{"formula": "ordered Hf₀.₅Ti₀.₅Ge", "sg": "P2₁/m", "xc": "PBEsol", "average distance from the Ge site to its 9 nearest neighbors [Å]": 2.701}